Simulation summary

anatase (TiO2), Al–vacancy defect pair (Al_Ti–V_O), charge +2, spin 1/2, about C1 symmetry, nucleus: Ti with 6 O at 1.86 to 2.05 Å, 2.05 Å from the atom with the most spin; DD-PBE0 on HSE06 geometries (remark: the defect's images may have set the spin's place); isotropic ⁴⁷Ti hyperfine coupling a: 3.17 MHz; axial ⁴⁷Ti hyperfine coupling b (A∥ = a + 2b): -0.21 MHz; quadrupole coupling eQVzz/h of ⁴⁷Ti: 17.8 MHz; net spin on the atom (in its Voronoi cell): -0.027 electrons